Simulation summary

Crystal & Symmetry & Case & Theory & Calculated Eg [eV] \\
\hline
AgCu2Sn & P-6m2 & +1.6% biaxial strain in the (0001) plane & WC & 0.00 \\